Simulation summary

[LDA+U] trigonal BaSr2Hf3O9 in P-3m1, no. 164 (remark: doubtful): directionally averaged hole effective mass (harmonic mean) = 1.206 m0
[DFT (PBE)] CuNiO2 in Pmmm: mass per unit volume = 6.824 g cm⁻³, nearest-neighbor distance averaged over all atoms = 2.108 angstrom, cell parameter a = 2.979 angstrom, b lattice parameter = 2.983 angstrom, length of lattice vector c = 4.223 angstrom, avg. NN distance at the Cu site (6 neighbors) = 2.109 angstrom
[r2SCAN meta-GGA] tetragonal Eu2CdZn in P4/mmm, no. 123, under 3 GPa pressure (remark: doubtful): electronic DOS in a window of about ±0.2 eV centered on the Fermi energy = 1.191 states/eV per atom, spin polarisation in the vicinity of the Fermi level = 59.68 %
[PBE+D3(BJ)] hexagonal InGaSe2 in P-6m2, no. 187: directionally averaged hole effective mass (harmonic mean) = 0.165 m0
[DFT-LDA] rhombohedral GeGa2Te4 in R-3m, no. 166: formation energy from the elements = -0.06 eV atom⁻¹
[revPBE] tetragonal CaZr2Pb2 in P4/nmm, no. 129: electronic DOS in a window of about ±0.2 eV centered on the Fermi energy = 1.230 states/eV per atom
[DFT-LDA] 4H-germanium carbide, starting from P63mc structure 1: mean atomic volume = 11.6 Å³/atom
[DFT (PBEsol)] rhombohedral Cu2TiWO6 in R-3, no. 148: mean atomic volume = 10.4 Å³/atom
[SevenNet-l3i5 (machine-learned potential)] tetragonal hafnium germanate in P-4m2, no. 115 (remark: without LO-TO splitting): ω_max(Γ) = 727 1/cm
[DFT (PBE)] rhombohedral ScGa2AlO6 in R3, no. 146, [11-20] axis strained uniaxially by -0.5%: cell parameter a = 5.095 angstrom, length of lattice vector c = 13.60 angstrom, mass per unit volume = 5.029 g cm⁻³, nearest-neighbor distance averaged over all atoms = 1.938 angstrom, distance from oxygen to the closest atom in its first coordination shell = 1.901 angstrom, maximum first-shell bond length around oxygen = 2.209 angstrom
[DFT (PBEsol)] trigonal PbSn in P3m1, no. 156: mass per unit volume = 8.816 g cm⁻³, nearest-neighbor distance averaged over all atoms = 3.052 angstrom, cell parameter a = 4.211 angstrom, length of lattice vector c = 11.99 angstrom, average distance from the Sn site to the atoms in its nearest-neighbour shell = 3.029 angstrom
[DFT (PBEsol)] tetragonal InGa2PBi2 in I-4m2, no. 119, biaxial ε_∥ = +3%, (001) plane: out-of-plane strain normal to (001) = -3.356 %